Computed values

PBEsol on r²SCAN+rVV10 geometries gives an isolated slab with 4 metal-atom layers built from bulk P42/nmc ZrO2 in the (001) orientation (indexing cell 3.6 Å × 3.6 Å × 5.2 Å, H2O uptake of 2 per 26 Å² per side) (remark: not checked against measurements; the film left that phase as it relaxed, and what it became depends on the search; sensitive to the arrangement of H) an absolute value of the vacuum-level discontinuity across the film of 0.01 eV.
r²SCAN on r²SCAN+rVV10 geometries gives an isolated slab with 8 metal-atom layers built from bulk P42/nmc HfO2 in the (100) orientation (indexing cell 3.6 Å × 3.6 Å × 5.2 Å, HCl uptake of 1 per 37 Å² per side) (remark: not checked against measurements; sensitive to the arrangement of H) an absolute value of the vacuum-level discontinuity across the film of 0.00 eV.